Calculated properties

With transition-state theory on optB88-vdW//r2SCAN+rVV10, we obtain for MoO2Cl2 adsorbed on a full inhibitor layer of bis(dimethylamino)dimethylsilane (bound by SiMe2(NMe2)2 + H* → SiC4H12N* + C2H7N; 2.1 per nm²) on amorphous SiO2 with 4.1 OH per nm² (1.45 nm² cell) (remark: not checked against measurements; one patch of a glass that a learned potential made; the slab has a lower form; with estimated vibrations) a Arrhenius activation energy of molecular desorption (400 °C) of 0.83 eV, a log10 of the rate constant of molecular desorption in s⁻¹ (250 °C) of 9.5, a log10 of the rate constant of molecular desorption in s⁻¹ (400 °C) of 11.3 and a log10 of the rate constant of molecular desorption in s⁻¹ (550 °C) of 12.4.

Calculations on dichlorodimethylsilane adsorbed on clean (100)-oriented TiN surface (1.16 nm² surface unit cell) with transition-state theory on rev-vdW-DF2//r2SCAN+rVV10 (remark: not checked against measurements) yield a Arrhenius activation energy of molecular desorption (250 °C) of 1.20 eV, a log10 of the rate constant of molecular desorption in s⁻¹ (150 °C) of 3.5, a log10 of the rate constant of molecular desorption in s⁻¹ (250 °C) of 6.3, a log10 of the rate constant of molecular desorption in s⁻¹ (350 °C) of 8.1 and a log10 of the rate constant of molecular desorption in s⁻¹ (450 °C) of 9.4.

With transition-state theory on ωB97M-V//r2SCAN+rVV10, we obtain for Mo(CO)6 adsorbed on a full inhibitor layer of 1,2,4-triazole (bound by triazole + OH* → C2H2N3* + H2O; 2.7 per nm²) on amorphous Al2O3 with 7.2 OH/nm² (1.11 nm² surface unit cell) (remark: not checked against measurements; one patch of a glass that a learned potential made; the slab has a lower form; with estimated vibrations) a Arrhenius activation energy of molecular desorption (250 °C) of 0.76 eV, a log10 of the rate constant of molecular desorption in s⁻¹ (150 °C) of 7.3, a log10 of the rate constant of molecular desorption in s⁻¹ (250 °C) of 9.1 and a log10 of the rate constant of molecular desorption in s⁻¹ (350 °C) of 10.3.

Calculations on trichloro(propyl)silane adsorbed on bare Ru(0001) surface (1.01 nm² surface unit cell) with transition-state theory on r2SCAN+rVV10 yield a Arrhenius activation energy of molecular desorption (250 °C) of 1.04 eV, a log10 of the prefactor of molecular desorption in s⁻¹ (250 °C) of 17.7, a log10 of the rate constant of molecular desorption in s⁻¹ (150 °C) of 5.3, a log10 of the rate constant of molecular desorption in s⁻¹ (250 °C) of 7.7, a log10 of the rate constant of molecular desorption in s⁻¹ (350 °C) of 9.3 and a log10 of the rate constant of molecular desorption in s⁻¹ (450 °C) of 10.4.

With transition-state theory on r2SCAN+rVV10, we obtain for Mo(CO)6 adsorbed on a full inhibitor layer of 3-hexyne (bound by hexyne → C6H9* + ½ H2; 3.4 per nm²) on bare W(110) surface (1.48 nm² surface unit cell) (remark: not checked against measurements; with estimated vibrations) a Arrhenius activation energy of molecular desorption (250 °C) of 0.37 eV, a log10 of the prefactor of molecular desorption in s⁻¹ (250 °C) of 16.4, a log10 of the rate constant of molecular desorption in s⁻¹ (150 °C) of 12.0 and a log10 of the rate constant of molecular desorption in s⁻¹ (250 °C) of 12.8.

With transition-state theory on optB88-vdW//r2SCAN+rVV10, we obtain for (cyclopentadienyl)tris(dimethylamido)hafnium adsorbed on a full inhibitor layer of trichloro(propyl)silane (bound by Si(nPr)Cl3 + H* → SiC3H7Cl2* + HCl; 2.6 per nm²) on NH2/NH-terminated amorphous Si3N4 (4.3 NH2/nm², 4.3 NH/nm²) (1.16 nm² surface unit cell) (remark: not checked against measurements; one patch of a glass that a learned potential made; the slab has a lower form; with estimated vibrations) a Arrhenius activation energy of molecular desorption (250 °C) of 0.97 eV, a log10 of the rate constant of molecular desorption in s⁻¹ (150 °C) of 7.6, a log10 of the rate constant of molecular desorption in s⁻¹ (250 °C) of 9.8 and a log10 of the rate constant of molecular desorption in s⁻¹ (350 °C) of 11.3.

Calculations on bis(ethylcyclopentadienyl)ruthenium adsorbed on a full inhibitor layer of butanethiol (bound by BuSH + OH* → C4H9S* + H2O; 3.3 per nm²) on amorphous HfO2 with 6.7 OH/nm² (1.19 nm² surface unit cell) with transition-state theory on ωB97M-V//r2SCAN+rVV10 (remark: not checked against measurements; one patch of a glass that a learned potential made; with estimated vibrations) yield a Arrhenius activation energy of molecular desorption (250 °C) of 0.85 eV, a log10 of the rate constant of molecular desorption in s⁻¹ (150 °C) of 8.1, a log10 of the rate constant of molecular desorption in s⁻¹ (250 °C) of 10.1 and a log10 of the rate constant of molecular desorption in s⁻¹ (350 °C) of 11.4.